r²SCAN+D3(BJ) run on PtLaI, 2D sheet finished: electron affinity (EA) = 3.94 eV
HSE06 run on WSTe, 2D sheet finished: unit-cell edge length a = 3.333 angstrom, thickness between the outermost atoms = 3.359 angstrom
r2SCAN run on Ir5W4Mg (No. 123), Ta(W) defect (site 1 of 2), 1-in-16 replacement finished: unit-cell edge length a = 2.798 angstrom, lattice parameter c = 19.10 angstrom, mean distance between the dopant and its 12 nearest neighbours = 2.763 angstrom, lattice volume change on a per-atom basis = 0.291 %
r2SCAN run on Sn2Ru (No. 140), Pt(Ru) defect, 1-in-8 replacement finished: unit-cell edge length a = 6.416 angstrom, lattice parameter c = 5.759 angstrom, mean distance between the dopant and its 10 nearest neighbours = 2.851 angstrom, lattice volume change on a per-atom basis = 0.626 %
PBEsol run on (010)-oriented AlNb5 surface (No. 65), d_slab = 20.4 Å finished: surface energy = 2.66 J/m^2
WC run on (11-20)-oriented AlAuNb4C2 surface (No. 187), d_slab = 7.8 Å (remark: doubtful: it includes the strain energy of another functional's geometry) finished: surface energy = 2.85 J/m^2
HSE06 run on (100)-oriented NaRbO surface (No. 129), d_slab = 6.1 Å finished: surface energy = 0.41 J/m^2
r2SCAN run on TaZr3Hf3N8 (No. 166), V(Hf)^× defect, 30-atom simulation cell, with respect to the elemental phases (remark: doubtful) finished: energy of formation = 3.83 eV
vdW-DF3-opt2 run on Ga5Cd3Mg (No. 42) finished: atomic volume = 19.8 Å³/atom
MS-B86bl run on Y2O2BrI (P4mm), neutral I-on-Br antisite, 48-atom cell finished: calculated maximum gap around the Fermi energy = 3.977 eV, calculated highest occupied to lowest unoccupied eigenvalue gap = 3.977 eV
r2SCAN run on RhRuNbSc (No. 216) finished: near-Fermi-level density of states (DOS, window half-width ≈ 0.4 eV) = 0.784 states/eV per atom
r2SCAN run on (010)-oriented SnAg2Sc2S6 surface (No. 12), d_slab = 5.6 Å finished: calculated band-gap energy = 1.27 eV